DFT (LDA) predicts that the (0001) surface of PbTi3 in P63/mmc (7.0 Å film) has a work function φ of 4.4 eV.